Computed values

[FeCl₂(OH)(H₂O)₂]⁰(aq), trigonal bipyramidal, sextet by B3LYP-D4/C-PCM with 12 explicit outer waters → mean Fe–Cl bond distance 2.303 Å, mean Fe–O(hydroxido) bond length 1.877 Å, mean Fe–O(water) bond distance 2.074 Å, number of hydrogen bonds donated to outer-sphere water molecules 5, total number of HBs accepted from the outer solvating waters 2
[FeCl₃(H₂O)₃]⁰(aq), geometry: octahedral, multiplicity: 6 by B3LYP-D4/C-PCM with 12 explicit outer waters → mean Fe–Cl bond distance 2.349 Å, mean Fe–O(water) bond distance 2.129 Å, number of hydrogen bonds donated to outer-sphere water molecules 5, total number of HBs accepted from the outer solvating waters 2